Computed values

[r²SCAN] rutile GeO2 (P4_2/mnm), nearest-neighbor N_O–F_O pair (remark: F_O–N_O(+6) may not be converged; the host may rearrange around F_O–N_O(+6); N_O(+5) can rearrange into a lower defect; N_O(+5) may not be converged; the host may rearrange around N_O(+5)): binding energy (positive if they attract) (F_O(+1) + N_O(+5) → F_O–N_O(+6)) = -1.06 eV
[r2SCAN+rVV10 with HSE06 band edges] Sr3SnAs4 (Pnma), Ge on As's site, site 8d at 0.13 0.53 0.96: transition level above valence band (+1/0) = 0.05 eV, transition level below conduction band (+1/0) = 1.10 eV, transition level above valence band (0/-1) = 0.28 eV, transition level below conduction band (0/-1) = 0.86 eV